First-principles data

orthorhombic ScZnSr2O5 (Cmc2_1); r²SCAN; average Bader volume of Sr: 15.5 Å^3; average Bader volume of Zn: 9.9 Å^3; average Bader volume of Sc: 8.6 Å^3; average Bader volume of O: 14.0 Å^3